Calculated properties

GdTi0.75Mn0.25O3 [Pnma], random solid solution by r²SCAN+U → enthalpy of formation -3.44 eV per atom